| Compound | Symmetry | Case | Functional | Remark | Result |
|---|---|---|---|---|---|
| disilicon dinitride oxide | Cmc21 | V_N–H_i pair, charge state -2 | r2SCAN | - | Bader effective charge of an individual Si atom at a distance of 3.3 Å from the defect center 3.11 e; Bader effective charge of an individual N atom at a distance of 3.5 Å from the defect center -2.32 e |
| bare NiAl(110) | - | Si atom (bonded to H and Cl, and to 2 Ni of the surface) of intact adsorbed SiH3Cl, coverage 1.08 per nm² | r2SCAN on r2SCAN+rVV10 geometries | partly dissociated, with a bond stretched by over 18%; at best metastable, as a reacted form is lower | Bader charge on Si in the ground state 1.91 e; Bader charge on core-ionised Si, counting the hole's positive charge 0.78 e; increase in the adsorbate's Bader electron population with the core hole (an overestimate of the charge transfer) 1.59 |
| Si(100)-(2×1) with the dangling bond of every dimer atom saturated by one H | - | surface Si atom (bonded to H and 2 Si, and to O of the adsorbate; 0.1 Å above the adsorbate-free surface's top heavy atom) beside reacted EtCOOH (inserted into a surface Si-Si bond), 0.85 nm⁻² coverage | r2SCAN on r2SCAN+rVV10 geometries | other products may be lower | Bader charge on Si in the ground state 1.46 e; Bader charge on core-ionised Si, counting the hole's positive charge 0.47 e |
| low quartz (silica) | - | Al_Si–Mg_Si pair, charge state -1 | r2SCAN | - | Bader effective charge of an individual Si atom at a distance of 3.5 Å from the defect center 3.23 e; Bader effective charge of an individual O atom at a distance of 3.5 Å from the defect center -1.63 e; Bader effective charge of an individual Si atom at a distance of 3.8 Å from the defect center 3.22 e; Si Bader charge (mean of 2 atoms, 3.9 Å from defect centre) 3.21 e; Bader effective charge of an individual Si atom at a distance of 4.6 Å from the defect center 3.21 e; Bader effective charge of an individual O atom at a distance of 4.6 Å from the defect center -1.62 e |
| bare, unpassivated (001) surface of the C54 polymorph of TiSi2 | - | surface Si atom (bonded to Si and 4 Ti, and to W of the adsorbate; 0.1 Å below the adsorbate-free surface's top heavy atom; one of 2 alike) beside reacted WF6 (split into F4W (on Si and Ti), F (on Si and Ti) and F (on Ti)), 0.64 nm⁻² coverage | r2SCAN on r2SCAN+rVV10 geometries | the thin slab distorts; the surface is metastable, as it has a lower form; other products may be lower | Bader charge on Si in the ground state -0.48 e; Bader charge on core-ionised Si, counting the hole's positive charge -1.10 e; highest minus lowest initial-state Si 2p3/2 core-level shift (CLS) among like atoms 0.12 eV |
| beta-silicon nitride | - | Ge_N defect, q = +3, 3-fold coordinated N site, host N–Si bond lengths 1.73–1.74 Å | r2SCAN | the vacancy's electrons may be shared out unevenly | Si Bader charge (mean of 2 atoms, 2.1 Å from defect centre) 2.39 e; N Bader charge (mean of 2 atoms, 2.4 Å from defect centre) -2.24 e; Bader effective charge of an individual Si atom at a distance of 2.6 Å from the defect center 3.07 e; N Bader charge (mean of 2 atoms, 2.7 Å from defect centre) -2.29 e; N Bader charge (mean of 2 atoms, 3.0 Å from defect centre) -2.31 e; Bader effective charge of an individual N atom at a distance of 3.2 Å from the defect center -2.27 e |
| bare NiSi (010) substrate (Pnma axes, b < a, c) | - | surface Si atom (bonded to 4 Ni and Si, and to S of the adsorbate; level with the adsorbate-free surface's top heavy atom) beside intact adsorbed COS, 0.89 nm⁻² coverage | r2SCAN on r2SCAN+rVV10 geometries | the thin slab distorts; the surface is metastable, as it has a lower form | Bader charge on Si in the ground state 0.75 e; Bader charge on core-ionised Si, counting the hole's positive charge -0.08 e |
| 4H-silicon carbide | - | P_Si–H_i pair, 4H polytype, 0 charge state, Si site with 4 C neighbors at 1.89–1.90 Å | r2SCAN | - | Si Bader charge (mean of 2 atoms, 3.3 Å from defect centre) 2.75 e; Bader effective charge of an individual Si atom at a distance of 3.4 Å from the defect center 2.73 e; Bader effective charge of an individual C atom at a distance of 4.1 Å from the defect center -2.73 e |
| gallium arsenide | - | O_As–Si_Ga pair, charge 0, atom: Si with 1 O at 1.62 Å and 3 As at 2.37 to 2.51 Å, part of the defect | r2SCAN | - | ground-state Bader charge of Si 1.85 e |
| bare Si0.5Ge0.5(100) slab with surface dimers buckled in a p(2 × 2) pattern | - | surface Si atom (bonded to Si and 2 Ge, and to C of the adsorbate; 0.5 Å below the adsorbate-free surface's top heavy atom) beside reacted AlMe3 (split into C2H6Al (on Ge and Si) and CH3 (on Si)), 0.82 nm⁻² coverage | r2SCAN on r2SCAN+rVV10 geometries | one random arrangement of the alloy; other products may be lower | Bader charge on Si in the ground state 0.49 e; Bader charge on core-ionised Si, counting the hole's positive charge -0.37 e |
| tantalum carbide | Fm-3m | Si_i defect | r2SCAN | - | partial charge on silicon from Bader analysis 2.58 e; atomic magnetic moment of silicon 0.0 Bohr magnetons; trace of the relaxation volume tensor 17.2 Å3; shortest silicon-carbon distance 1.85 angstrom; shortest silicon-tantalum distance 2.35 angstrom |
| pristine am-InGaZnO4 surface | - | Si atom (bonded to 3 Cl and Si) of intact adsorbed Si2Cl6, 0.86 nm⁻² coverage | r2SCAN on r2SCAN+rVV10 geometries | one small patch, and a learned potential made the glass; at best metastable, as a reacted form is lower | Bader charge on Si in the ground state 1.66 e; Bader charge on core-ionised Si, counting the hole's positive charge 1.27 e; increase in the adsorbate's Bader electron population with the core hole (an overestimate of the charge transfer) 0.17 |
| clean Si-Co-Si trilayer-terminated CoSi2(111) | - | surface Si atom (bonded to 3 Co and 2 Si, and to N of the adsorbate; level with the adsorbate-free surface's top heavy atom; one of 3 alike) beside intact adsorbed Ti(NMe2)4, 0.91 nm⁻² coverage | r2SCAN on r2SCAN+rVV10 geometries | - | Bader charge on Si in the ground state 0.96 e; Bader charge on core-ionised Si, counting the hole's positive charge 0.10 e |
| bare Ru(0001) | - | Si atom (in C4H11OSi; bonded to O and 2 C, and to 2 Ru of the surface) of reacted SiMe3(OEt) (split into C4H11OSi (on Ru) and CH3 (on Ru)), coverage 0.99 per nm² | r2SCAN on r2SCAN+rVV10 geometries | other products may be lower | Bader charge on Si in the ground state 2.27 e; Bader charge on core-ionised Si, counting the hole's positive charge 1.53 e; increase in the adsorbate's Bader electron population with the core hole (an overestimate of the charge transfer) 1.04 |